* interstitial F atom beneath the tetragonal WSi2(112) surface with Si termination, the most weakly bound atom of an adsorbed layer of 4.8 F atoms/nm² (4 per cell), with the others left on the surface, most stable site up to 2.15 Å deep: rev-vdW-DF2 (remark: a host atom moved far off its site) frequency ν of the softest of the three localized F modes with the host held fixed 229 cm⁻¹, intermediate frequency among the three frozen-host vibrational modes of the fluorine atom 297 cm⁻¹, highest of three vibrational eigenfrequencies with only the F atom free to move 438 cm⁻¹